First-principles data

L12 Al3Sc (Pm-3m), Fe on Sc's site | r2SCAN (remark: not checked against measurements) | relaxation volume -8.8 Å3 | solute local moment 2.7 Bohr magnetons | change in total magnetic moment due to the defect 3.1 Bohr magnetons | slope of the defect formation energy versus biaxial strain in the (001) plane (tensile positive) 82 meV/% | slope of defect formation energy vs. axial tensile strain, uniaxial stress in the [100] direction 34 meV/%
(001) surface of CuCl2, reaction Cu(N2H4)2* + 2 Cl* → Cu vacancy + CuCl2(N2H4)2(g) at a top Cu atom (originally bonded to 4 Cl), surface area of 1.67 nm² per cell | r²SCAN+rVV10 (remark: not checked against measurements; a lower magnetic state may exist; a state may be metastable) | energy required for desorption of the etch product 2.89 eV